{"formula": "GaN", "case": "Mn substituting for Ga next to P substituting for N (Mn_{Ga}–P_{N}), charge +2, spin 1, about C3v symmetry, nucleus: Ga with 4 N at 1.92 to 2.04 Å, 3.25 Å from the atom with the most spin, mean of 6 alike", "xc": "DD-PBE0 on HSE06 geometries", "⁶⁹Ga quadrupole coupling constant [MHz]": 28.4, "Voronoi spin population of the atom [electrons]": 0.006}